{"compound": "reaction Al(CH3CH(CH2)CH3)3Cl* + ZrCl3* → Al(CH3CH(CH2)CH3)2Cl* + Zr(CH3CH(CH2)CH3)Cl3* on Al-terminated D023-ZrAl3(110)", "method": "RPBE//rev-vdW-DF2", "activation barrier from the separately adsorbed reactants [eV]": 0.72}
{"compound": "H2O* + Cl* → HCl* + OH* over Mo(110) at an Cl precoverage of 5.3 per nm²", "system": "lateral cell area: 1.12 nm²", "method": "optB88-vdW//rev-vdW-DF2", "remark": "the same calculation in rev-vdW-DF2 missed its lab check on clean surfaces' barriers; the layer rearranges into a higher form than its reference, and a lower one may exist; the saddle has no imaginary mode on a rigid slab", "activation barrier from the separately adsorbed reactants [eV]": 1.01}